compound	symmetry	case	method	remark	result
Ag₃BiSe₄	C2/m	-	r²SCAN+rVV10, for the best-conducting or the mean polarisation	above a zero of ε1 at 1.77 eV that is too damped to count	energy of the first plasmon for the polarisation of highest conductivity or averaged over polarisations 15.57 eV
FeSbO₄ (iron antimonate)	Cmmm	temperature: 300	r²SCAN+U	without scattering by spins	largest eigenvalue of κ_lat (r2SCAN+U, phonon BTE, T = 300 K) 42.32 W m⁻¹ K⁻¹; average lattice thermal conductivity of the isotopically pure crystal at 300 K (BTE, r2SCAN+U) 29.65 W m⁻¹ K⁻¹; lattice thermal conductivity along the a axis at 300 K from the Boltzmann transport equation with r2SCAN+U 27.38 W m⁻¹ K⁻¹; b-axis κ_L at 300 K from the phonon BTE with r2SCAN+U 18.61 W m⁻¹ K⁻¹; c-axis lattice thermal conductivity at 300 K from the Boltzmann transport equation with r2SCAN+U 42.32 W m⁻¹ K⁻¹
Mg2HfO4	C2/m	-	a fit to the RPA's screening (on r²SCAN's bands)	-	range-separation parameter 1.37 Å⁻¹
CsBr₃ (cesium tribromide)	Pnma	-	a fit to the RPA's screening (on r²SCAN's bands)	-	range-separation parameter 1.13 Å⁻¹
delafossite silver aluminate	R3̄m	-	r²SCAN	-	net magnetization 0.00 Bohr magnetons per atom
Li2SrAg2	P4/mmm	-	PBEsol	-	computed E_g 0.00 eV
Ag₂Br₃	R3̄c	-	r²SCAN+rVV10	-	spin polarization of the current (negative for minority spin) 0.00 %; r.m.s. velocity on the Fermi surface 1.84 10⁵ m/s; minimum plasma energy ħω_p over all directions 1.92 eV; ρλ product 21.5 10⁻¹⁶ Ω m²; best-axis ρλ product 16.9 10⁻¹⁶ Ω m²; resistivity × electron MFP, worst axis 24.9 10⁻¹⁶ Ω m²
Zr₃Si₂ (221)	P4/mbm	-	r²SCAN	-	surface energy γ 2.09 J m-2
MnCoAl₂ (102)	P4/mmm	-	r²SCAN	-	E_vac − E_F 4.74 eV
Nb₃AuAl₃	Cmcm	start: r²SCAN	G0W0 from r²SCAN	-	hot-electron lifetime at 2 eV (G0W0) 7.0 fs; G0W0 electron inelastic scattering length at 2 eV 1.6 nm; τ_h at 2 eV (G₀W₀) 5.4 fs; hole λ_inel (2 eV, G₀W₀) 1.2 nm; G0W0 electron inelastic scattering length at 5 eV 0.6 nm
CuV₂O₆ (copper metavanadate)	P1̄	gap: HSE06, wavelength: 193, thickness: 500	r²SCAN with independent particles and HSE06's gap, at long wavelengths	-	n(0) (IPA) 2.09; long-wavelength birefringence in the independent-particle approximation 0.259
CdS (cadmium sulfide)	P6₃mc	-	an optimally tuned hybrid (PBE-based)	-	SR exact-exchange weight from optimal tuning 31.3 %; spread Ω of the Wannier function used in the optimal tuning 2.74 Å²
Y2Pt2O7	Fd-3m	-	HSE06	-	static ε_r 13.5
NdMn6Ge6	P6/mmm	-	r²SCAN	-	compression modulus 119 GPa
α-strontium metasilicate	-	gap: HSE06	the Bethe-Salpeter equation (on r²SCAN's bands)	-	Bethe-Salpeter binding energy E_b of the first singlet exciton 0.892 eV; energy of the first bright exciton relative to the lowest singlet exciton 21 meV; energy difference ΔE between the first non-dark singlet state and the lowest singlet state 21 meV; total oscillator strength per unit volume of the lowest-energy bright exciton 0.26 per nm³; oscillator strength of the first bright exciton along its strongest polarization direction 0.8 per nm³
W₂AlB₂	P4/mbm	-	r²SCAN	-	formation energy per atom -0.34 eV atom⁻¹
Lu₃SeS₂	P3̄m1	temperature: 300	self-consistent phonons (a learned potential corrected by r²SCAN, on DFT's structure as the potential relaxed it when warm)	-	static frequency of the softest supercell mode at 300 K from SCPH with an r2SCAN-corrected MLIP 46 cm^-1; static-limit frequency of the lowest-lying mode that doubles the unit cell, from SCPH at 300 K with a machine-learned potential corrected to the r2SCAN level 46 cm^-1; static frequency of the lowest Γ-point optical phonon at 300 K from SCPH with an r2SCAN-corrected potential 80 cm^-1; anharmonicity score σ^A with quantum zero-point fluctuations at 300 K from SCPH using an r2SCAN-corrected machine-learned potential 0.24; SCPH atomic volume at 300 K using an r2SCAN-corrected potential 20.45 A^3/atom; vibrational free energy at 300 K from SCPH with an r2SCAN-corrected potential -30.6 meV/atom
NaCa₃RuO₆	R3̄c	-	r²SCAN	-	formation energy per atom -2.46 eV atom⁻¹
Mg3Au2Zn	P-3m1	(11-20) surface	r²SCAN	-	surface energy γ 0.87 J m-2
NaHg₂In₂ (103)	I4/mmm	-	r²SCAN	-	E_vac − E_F 3.72 eV
MgSc₂S₃	P3̄m1	-	r²SCAN	-	net magnetization 0.00 Bohr magnetons per atom
Cu₃TaTe₂S₂	Cmm2	-	r²SCAN	-	rigidity modulus 26 GPa; Young's modulus 63 GPa
Cd₂P₂Se₆ (cadmium phosphorus triselenide)	R3̄	-	r²SCAN+rVV10	-	net magnetization 0.00 Bohr magnetons per atom
Hf₃ZrO	C2/m	-	r²SCAN with the coupling to phonons	-	r2SCAN Sommerfeld coefficient 7.34 mJ/(mol K²)
Bi2Ge3Te6	R3m	-	r²SCAN	-	hyperbolic window width ΔE 0.00 eV; CIE 1976 a,b chroma 4; lightness L* 88; a* (CIE 1976 L*a*b*) -1; b* -3; fraction of incident solar radiation absorbed by a flat surface 32 %
Ag₁₁V₆O₂₆	P1̄	-	r²SCAN+U	without scattering by spins	lattice thermal conductivity along the a axis at 300 K from the Boltzmann transport equation with r2SCAN+U 1.23 W m⁻¹ K⁻¹; b-axis κ_L at 300 K from the phonon BTE with r2SCAN+U 1.12 W m⁻¹ K⁻¹; c-axis lattice thermal conductivity at 300 K from the Boltzmann transport equation with r2SCAN+U 1.69 W m⁻¹ K⁻¹; largest eigenvalue of κ_lat (r2SCAN+U, phonon BTE, T = 300 K) 1.73 W m⁻¹ K⁻¹; average lattice thermal conductivity of the isotopically pure crystal at 300 K (BTE, r2SCAN+U) 1.35 W m⁻¹ K⁻¹
rock-salt hafnium carbide	-	-	PBEsol	-	volume 12.2 A^3/atom
Cu2HgSnSeS3	Cm	-	HSE06	-	computed E_g 0.62 eV
NOCl (nitrosyl chloride)	P2₁/c	-	HSE06	-	computed E_g 2.78 eV
MgMnCl₄	R3̄m	-	r²SCAN+U+rVV10	-	computed direct band gap 4.77 eV
Ag2ZnSiTeSe3	Cm	-	r²SCAN	-	ion-clamped dielectric constant (r²SCAN) 7.79
Cu2S	P43212	-	AMSET (on r²SCAN's bands)	-	μ_n (photodiode) 604.1 cm²/(V s); hole mobility in the photodiode 26.8 cm²/(V s)